DFT results

| Compound | Symmetry | Theory | c-axis resistivity–mean free path product [10⁻¹⁶ Ω m²] |
|---|---|---|---|
| BaCuGa3 | I4mm | r2SCAN | 21.73 |